First-principles data

| Crystal | Symmetry | System | Method | Remark | ΔE vs. lowest-energy terrace site [eV] |
|---|---|---|---|---|---|
| cubic RuAl (ruthenium aluminide) | #221 | atomic H_ads on the (110) face, unreconstructed, with the step along [1-11], on the vicinal (5 4 -1) surface with terraces 10.9 Å wide, one H per 10.3 Å of step, with H at the step, bonded to 1 Ru of the step's foot and 1 Ru of the terrace | PBEsol | not checked against measurements | 0.04 |
| cubic Cu (copper) | #225 | atomic I_ads on the (111) face, unreconstructed, with the B step (close-packed, with a triangular microfacet), on the vicinal (332) surface with terraces 11.7 Å wide, one I per 7.6 Å of step, with I in the terrace's middle, in an fcc hollow, bonded to 3 Cu of the terrace | RPBE on rescaled PBEsol geometries | not checked against measurements | 0.01 |